monoclinic gallium oxide, Fe(Ga)-In(Ga) associate, charge 0, spin 5/2, on the Ga site with 6 O at a mean 2.00 Å and the Ga site with 6 O at a mean 2.00 Å, about C1 symmetry, nucleus: O with 3 Ga at 1.86 to 2.09 Å and 1 Fe at 2.07 Å, 2.07 Å from the atom with the most spin by HSE06 -> ¹⁷O principal hyperfine coupling constant (smallest in magnitude) -6.80 MHz, intermediate-magnitude principal value of the ¹⁷O hyperfine tensor -7.03 MHz, largest-magnitude principal value of the ¹⁷O hyperfine tensor -15.8 MHz, core-polarisation term of the isotropic ¹⁷O HFCC 2.25 MHz
monoclinic hafnium oxide, Al(Hf)-Ti(Hf) associate, charge 0, spin 1/2, about C1 symmetry, nucleus: O with 3 Hf at 2.02 to 2.16 Å, 2.97 Å from the atom with the most spin by HSE06 (remark: a lower, rearranged state exists) -> ¹⁷O principal hyperfine coupling constant (smallest in magnitude) 0.37 MHz, intermediate-magnitude principal value of the ¹⁷O hyperfine tensor 0.66 MHz, largest-magnitude principal value of the ¹⁷O hyperfine tensor -10.2 MHz, core-polarisation term of the isotropic ¹⁷O HFCC 2.88 MHz